* (10-10)-oriented AlGeO3 surface (space group #162), film thickness 4.2 Å: vdW-DF (remark: doubtful: it includes the strain energy of another functional's geometry) surface energy γ 1.4 J/m²
* AuIn (space group #11): PET-OMat-S (machine-learned potential) mean atomic volume 22 Å³/atom
* NbPtSi (space group #62), Co-on-Pt substitution (CoPt), on 1 of 8 sublattice sites: r2SCAN a-axis length 6.442 Å, length of lattice vector b 3.790 Å, cell length c 7.341 Å, ⟨d_NN⟩ (dopant site, 4-fold coordination) 2.342 Å, atomic volume change ΔΩ/Ω_0 -1.666 %
* (110)-oriented Sc3Se2Te2 surface (space group #12), film thickness 7.4 Å: PBEsol workfunction 4.2 eV
* SbTeS (space group P-1): PBEsol a-axis length 4.097 Å, length of lattice vector b 6.457 Å, cell length c 7.364 Å, volumetric mass density 5.581 g cm⁻³, average distance from each atom to its closest neighbor 2.558 Å, average distance from S to its 3 nearest neighbors 2.671 Å
* (100)-oriented ordered In0.4Al0.6P surface (space group #5), film thickness 8.9 Å: HSEsol E_vac − E_CBM 3.5 eV
* (100)-oriented CaFeMnSi2 surface (space group #119), film thickness 5.8 Å: BLYP net magnetization 0.9 μ_B/atom
* AlCuNi (space group #63): LDA (remark: doubtful: it includes the strain energy of another functional's geometry) ΔE_f -0.4 eV per atom